DFT results

[rev-vdW-DF2//r2SCAN+rVV10] β-Si3N4(0001) slab with coverages of 6.0 nm⁻² for Si-H and 6.0 nm⁻² for NH, reaction N-H* + SiMe3(NMe2) → N-SiMe3* + HNMe2 (SiMe3(NMe2) = (dimethylamino)trimethylsilane), 1.50 nm² supercell (remark: r2SCAN+rVV10 missed its lab check on barriers): activation barrier (from the adsorbed state) = 2.07 eV, transition-state energy (relative to the separated reactants) = 1.54 eV
[r2SCAN+rVV10] Si(100) (2×1) surface with two H per dimer, one on each dimer atom, reaction Si-H* + SiPh(OMe)3 → Si-SiPh(OMe)2* + MeOH (ligand exchange on a hydrogen-ended surface), 1.18 nm² surface cell (remark: not checked against measurements): activation barrier (from the adsorbed state) = 1.87 eV, transition-state energy (relative to the separated reactants) = 1.37 eV, reverse barrier (from the adsorbed products) = 1.10 eV, overall barrier (largest rise from any state to a later one, desorption included) = 1.87 eV
[rev-vdW-DF2//r2SCAN+rVV10] Cl-covered Si(001)-2×1, reaction GeCl2(g) + Cl* → GeCl3* (insertion in a surface bond) at a surface Ge atom next to Ge, 2.36 nm² surface cell (remark: not checked against measurements): activation barrier (from the adsorbed state) = 0.64 eV, transition-state energy (relative to the separated reactants) = 0.30 eV, reverse barrier = 0.67 eV, overall barrier (largest rise from any state to a later one) = 0.64 eV
[ωB97M-V//r2SCAN+rVV10 with a CCSD(T) cluster correction] amorphous SiO2 with 4.1 OH per nm², reaction O-H* + (O)2GaEt* → (O)3Ga* + C2H6 (later ligand exchange; following O-H* + GaEt3 → O-GaEt2* + C2H6 and then O-H* + O-GaEt2* → (O)2GaEt* + C2H6; the grafted Ga is bonded to two O of the surface), 1.45 nm² cell (remark: r2SCAN+rVV10 missed its lab check on barriers; may be largely strain; one patch of a glass that a learned potential made): activation barrier = 2.04 eV, reverse barrier (from the adsorbed products) = 1.37 eV
[HSE06-D3(BJ)//r2SCAN+rVV10] H-covered 4H-SiC(0001) with bilayer steps, apart from the reacting sites, reaction C2H2(g) → C2H2* (addition to dangling bonds; one C atom bonds to each site) at an atom of a step's edge and a top atom bonded to it (bare C and bare Si), 2.62 nm² surface cell (remark: r2SCAN+rVV10 missed its lab check on barriers): activation barrier (from the adsorbed state) = 0.10 eV, transition-state energy (relative to the separated reactants) = -0.62 eV, reverse barrier = 2.57 eV
[rev-vdW-DF2//r2SCAN+rVV10] bare TiN(100) slab, reaction SiMe3Cl → SiC3H9* + Cl* (SiMe3Cl = chlorotrimethylsilane), 1.16 nm² supercell (remark: r2SCAN+rVV10 missed its lab check on barriers; its electronic state is in doubt): activation barrier (from the adsorbed state) = 1.02 eV, transition-state energy (relative to the separated reactants) = 0.45 eV
[PBE0-D3(BJ) on r2SCAN+rVV10 geometries] amorphous SiC:H dielectric whose H atomic fraction is 42% (represented by Si40C44H60), reaction Si-CH3 + NH3 → Si-NH2 + CH4 of one molecule with one Si-CH3 bond, at the bond giving the lowest saddle point located (remark: barely checked against measurements; the glass is a bond-switching model; probably about 0.2 eV too low, to judge by coupled cluster on molecules): activation barrier (from the molecule's lowest state beside the bond) = 2.01 eV
[rev-vdW-DF2//r2SCAN+rVV10] amorphous Al2O3 surface bearing 7.2 OH groups per nm², reaction O-H* + HfCp(OMe)3 → O-Hf(OMe)3* + CpH (HfCp(OMe)3 = (cyclopentadienyl)trimethoxohafnium), 1.11 nm² supercell (remark: r2SCAN+rVV10 missed its lab check on barriers; a higher saddle may lie on the way; a lower path may exist; crowded by its periodic images; one patch of a glass that a learned potential made; other bonds change too; the slab has a lower form): activation barrier (from the adsorbed state) = 1.04 eV, transition-state energy (relative to the separated reactants) = -0.59 eV
[HSE06-D3(BJ)//r2SCAN+rVV10] bare rutile TiO2(110), etch step SOCl2(g) → Cl (on 1 Ti) + SOCl (on 1 O and 1 Ti) (SOCl2 breaking its S-Cl bond), 1.15 nm² cell (remark: not checked against measurements; sensitive to the slab's thickness): activation barrier (from the adsorbed state) = 0.33 eV, transition-state energy (relative to the separated reactants) = -0.77 eV, reverse barrier = 1.54 eV, overall barrier (largest rise from any state to a later one) = 0.33 eV
[HSE06-D3(BJ)//r2SCAN+rVV10 with a ωB97M-V cluster correction] H-terminated Ge(110) except at the reaction site, reaction GeH3CH3(g) → GeH2CH3* + H* (dissociative adsorption) at two bonded surface atoms (bare Ge and bare Ge), 1.36 nm² surface cell (remark: r2SCAN+rVV10 missed its lab check on barriers): activation barrier (from the adsorbed state) = 0.90 eV, transition-state energy (relative to the separated reactants) = 0.38 eV, reverse barrier = 2.22 eV, overall barrier (largest rise from any state to a later one) = 0.90 eV
[r2SCAN+rVV10] amorphous HfO2 with 6.7 OH per nm², reaction C4H9S* + H2O → BuSH + OH* at a full inhibitor layer of butanethiol (bound by BuSH + OH* → C4H9S* + H2O; 3.3 per nm²), 1.19 nm² cell (remark: this method missed its lab check on layers' densities and losses; from a constrained structure, not a true saddle; one patch of a glass that a learned potential made): activation barrier (from the adsorbed state) = 0.89 eV, transition-state energy (relative to the separated reactants) = 0.17 eV
[rev-vdW-DF2//r2SCAN+rVV10] W(110) with 3.5 F per nm² on its terrace, etch step *WOF2 + *F → WOF3(g) (the W is an adatom, and takes F from the terrace), 1.13 nm² cell (remark: not checked against measurements; a higher saddle may lie on the way): activation barrier = 0.77 eV, reverse barrier (from the adsorbed products) = 0.83 eV